Computed values

Calculations on I-42d ZnSnP2(110) on F-43m AlP(110) with r2SCAN+rVV10 (remark: not checked against measurements) yield a valence offset (film less substrate) of 0.72 eV and a conduction offset (film less substrate) of 0.13 eV.

With r2SCAN with HSE06 band edges, we obtain for Ag3Hf on amorphous HfSiO4 (remark: a learned potential made the glass; doubtful) a hole barrier of 4.982 eV.

Calculations on NbAu2 on 4H-SiC(000-1) with DFT-r2SCAN yield an interface energy of 1.70 J/m².

With r2SCAN+rVV10 with HSE06 band edges, we obtain for the Sb(0001)/orthorhombic perovskite-structured NaTaO$_{3}$(120) interface an electron barrier of 0.22 eV.